| Crystal | System | Method | Mean nearest-neighbour distance [Å] | Film thickness t from the outermost nuclear positions [Å] | Shortest interatomic distance [Å] |
|---|---|---|---|---|---|
| zircon-type hafnium(IV) silicate(110) surface | 9.4 Å thin film | PBE | 1.726 | 8.910 | 1.631 |